## tetragonal Li₂TlI₂Cl [I4̄2m, No. 121]
HISS results
remark: doubtful: the cell and its end members may not have kept one structure
Li₂TlI₃–Li₂TlCl₃ mixing energy (P4̄m2 endmembers as reference): 28.06 meV/atom